| Compound | Space group | Case | Theory | Remark | Result |
|---|---|---|---|---|---|
| CuGaSeS | I212121, #24 | Fe-for-Cu substitution (Fe_Cu) | r2SCAN with HSE06 band edges | - | no-phonon line energy for hole trapping by the defect in charge state 0 1.03 eV; relaxation energy for hole capture in charge state 0 0.12 eV; E_em (radiative h⁺ capture, initial charge 0) 0.91 eV; luminescence band width at 300 K for capture of a hole by the defect with charge 0 0.18 eV |
| BaY2Si2O7F2 | P-1, #2 | O on the F site (O_F), Wyck. 2i, x/a = 0.35, y/b = 0.48, z/c = 0.07 | HSE06 hybrid DFT | further charges may be stable | acceptor ionization energy (0/-1) 1.94 eV; (0/-1) level's depth below the conduction band minimum 4.99 eV |